ordered Hf0.5Zr0.5O2 in Pc, monoclinic, Si_Hf–Vac_Hf pair, ordered arrangement of the alloy atoms | r2SCAN | metastable triple acceptor level (3-/2-) above E_v 1.23 eV
monoclinic hafnium oxide in P21/c, monoclinic, Zr_Hf–Vac_Hf pair | HSE06 (remark: Zr_Hf–v_Hf(-4) may not be converged) | metastable transition level (4-/3-) above E_v 1.86 eV | metastable transition level (4-/3-) below E_c 3.83 eV